Formula	Method	Remark	Result
Al(110) (Fm-3m)/K2SiF6(110) (Fm-3m) contact, lattice match 2	r²SCAN+rVV10 with HSE06 band edges	this method failed a lab check: a barrier's change between two metals on one substrate	Schottky barrier height for electrons 2.66 eV; Schottky barrier height for holes 7.55 eV
Zr2InN(0001) (P6_3/mmc) on top of La2Si2O7(011) (P2_1/c)	r²SCAN+rVV10	this method failed a lab check: work of separation	W_sep 0.925 J/m2